{"compound": "hafnon (hafnium(IV) silicate)", "system": "nearest-neighbor N(O)–B(Si) pair, charge -1, spin 1/2, about Cs symmetry, nucleus: Si with 4 O at 1.62 to 1.63 Å, 4.12 Å from the atom with the most spin", "method": "DD-PBE0 on HSE06 geometries", "remark": "the isotropic part lacks core polarization", "²⁹Si isotropic hyperfine coupling constant [MHz]": 1.00, "axial component b of the ²⁹Si hyperfine tensor (A∥ = a + 2b) [MHz]": -0.20}
{"compound": "gaseous Pt(MeCp)Me2(NH2)⁺", "system": "doublet, cation of: amidodimethyl(methylcyclopentadienyl)platinum", "method": "ωB97X-D3(BJ)", "length of the shortest bond between central Pt and ligand C [Å]": 2.076, "longest Pt(center)–C(ligand) distance [Å]": 2.324, "Pt–N separation [Å]": 1.932, "C-Pt-C bond angle [deg]": 82, "smallest C-Pt-MeCp angle [degrees]": 123, "largest C-Pt-MeCp angle [degrees]": 124}
{"compound": "monoclinic hafnium(IV) oxide", "system": "nearest-neighbor Nb(Hf)–Ba(Hf) pair, charge 0, spin 1/2, about C1 symmetry, nucleus: O with 2 Hf at 2.00 to 2.06 Å, 1 O at 2.04 Å and 1 Ba at 2.45 Å, 2.04 Å from the atom with the most spin", "method": "HSE06", "remark": "this charge is never the stable one", "p-orbital spin population in the atom's PAW sphere [electrons]": 0.374}
{"compound": "reaction Ru(PhEt)* → Ru(cyclo[C(CH2CH2)CHCHCHCHCH])* + H* on Ru(10-15) precovered with 13.3 O per nm²", "system": "1.35 nm² cell, PhEt: ethylbenzene", "method": "RPBE//rev-vdW-DF2", "remark": "the surface itself rearranges; the search may have missed a lower arrangement of the layer; it binds differently on the clean surface", "ΔΔE_TS (covered − clean, each vs. gas phase) [eV]": 3.48}
{"compound": "initially clean bixbyite Y2O3(111) with 1.5 O atoms per nm² each replaced by 2 Br", "system": "reaction O(surface) + Br2(g) → 2 Br(surface) + 1/2 O2(g), 1.94 nm² supercell", "method": "RPBE//r²SCAN+rVV10", "remark": "not checked against measurements", "average reaction energy from zero to this coverage [eV]": -1.43}
{"compound": "SiH3SiH2 on Ni/Si-terminated NiSi(111) with 2.6 preadsorbed PF3 per nm²", "system": "supercell area of 1.16 nm²", "method": "r²SCAN+rVV10//rev-vdW-DF2", "remark": "the same calculation in rev-vdW-DF2 missed its lab check on clean surfaces", "reaction energy of formation from gaseous SiH4 and gaseous H2 [eV]": -0.91, "change in adsorption energy relative to the clean surface (positive = weaker binding) [eV]": 0.16}
{"compound": "clean Ni(111)", "system": "etch step CCl4(g) → CCl3 (on 3 Ni) + Cl (on 3 Ni), where the CCl3 is held only through its Cl, with no bond from its C to the surface (CCl4 breaking its C-Cl bond), 0.83 nm² supercell", "method": "r²SCAN+rVV10", "remark": "not checked against measurements", "E_ads before reaction (negative = bound) [eV]": -1.00}
{"compound": "Si(100)-(2×1), with one H on each dimer atom", "system": "reaction Si-H* + BCl3 → Si-Cl* + BHCl2 (ligand's swap with surface hydrogen), 1.18 nm² cell", "method": "transition-state theory on HSE06-D3(BJ)//r²SCAN+rVV10 with a CCSD(T) cluster correction", "remark": "not checked against measurements", "log10(r/s⁻¹) per free site from the gas at 1 Torr and 100 °C": -5.4, "log10(r/s⁻¹) per free site from the gas at 1 Torr and 200 °C": -4.0, "log10(r/s⁻¹) per free site from the gas at 1 Torr and 300 °C": -3.0, "log10(r/s⁻¹) per free site from the gas at 1 Torr and 400 °C": -2.3, "log10 k for the surface reaction of the adsorbed reactant (k in s⁻¹, 100 °C)": 1.4, "log10 k for the surface reaction of the adsorbed reactant (k in s⁻¹, 200 °C)": 3.5}
{"compound": "ZnTe:Br (F-43m, N_Br = 5.6×10²⁰ cm⁻³, 3.12% of Te sites)", "system": "non-SOC calculation, ordered array of charge-neutral dopants, undoped r2SCAN+rVV10 cell parameters", "method": "TASK on r²SCAN geometries", "remark": "not checked against measurements; the Fermi level is uncertain; the sampled k-points may miss some valleys", "EF − E_CBM [eV]": 0.636}
{"compound": "Mo(acac)3* -> Mo(acac)2* + acac* on Mo(110), CO precoverage 8.0 per nm²", "system": "1.75 nm² cell, acac: acetylacetonate", "method": "harmonic transition-state theory on rev-vdW-DF2", "remark": "this method missed its lab check on clean surfaces' barriers; a lower path may have been missed; any barrier to entering the layer is left out; may be too fast, as any rise to the separated fragments isn't counted", "log10(sr) at 300 °C, with sr the reactive sticking coefficient without blocking by the layer": 0.0}
{"compound": "InAlP2 (P-4m2) with C on 6.25% of the Al sites (6.8×10²⁰ cm⁻³)", "system": "ordered alloy, periodic array of neutral dopants, at the undoped r2SCAN lattice, site symmetry m, no spin-orbit coupling", "method": "TASK on r²SCAN geometries", "remark": "not checked against measurements; another form is close in energy, and other methods may prefer it", "shift due to doping of the lowest-energy majority-spin level arising from the splitting of the valence band maximum (VBM) [eV]": 0.018, "spectral weight (SW) of the lowest-energy majority-spin level arising from VBM splitting [%]": 47, "change in energy with doping of the next-to-lowest level split from the top of the valence band, for majority spin [eV]": 0.117, "spectral weight of the second-lowest majority-spin level derived from the valence-band edge [%]": 31, "shift on doping of the third-lowest level into which the valence band edge splits, majority spin [eV]": 0.622, "third-lowest split VB-edge level spectral weight, majority spin [%]": 8}
{"compound": "borosilicate glass with four B to 15 Si (modelled as Si30B8O72)", "system": "reaction Si-O + HCl → Si-Cl + H-O of one molecule with one Si-O bond, at one 1.62 Å bond picked as typical, with the attacked Si bonded to 4 O, and the leaving O to 2 Si at an angle of 151° to the bond, with the molecule beside it, before it reacts", "method": "r²SCAN+rVV10", "remark": "the glass is a bond-switching model", "leaving-group distance d(Si–O_lg) at the attacked Si [Å]": 1.62, "Si(attacked)–Cl(molecule) distance [Å]": 6.20, "distance between the attacking molecule's chlorine and the transferring hydrogen [Å]": 1.29, "distance between the leaving-group oxygen and the transferring hydrogen [Å]": 6.88}